First-principles data

Na₂UO₃ in No. 12, (010)-oriented surface, 10.2 Å thick by HISS -> valence band maximum below the vacuum level 2.79 eV
Hf3ZrNi4Ga2Sb2 in C2 by PBEsol (remark: doubtful) -> CBM effective mass 0.53 m_e
HfZr₂Ti₄N₇ in No. 160 by WC -> DOS near EF (about ±0.4 eV) 0.383 states/eV per atom
BaPt₃As in No. 63, (100)-oriented surface, 12.7 Å thick by PBEsol -> DOS near EF (about ±0.2 eV) 0.398 states/eV per atom